First-principles data

Task: estimate the HSE06 result for Se_Si in silicon-I (charge +1, spin 1/2, about Td symmetry, nucleus: Se with 4 Si at 2.51 to 2.54 Å, part of the defect, 2.51 Å from the atom with the most spin).
Answer: net spin on the atom (in its Voronoi cell) 0.027 electrons, net s spin on the atom (in its PAW sphere) 0.052 electrons, net p spin on the atom (in its PAW sphere) -0.028 electrons and net d spin on the atom (in its PAW sphere) 0.001 electrons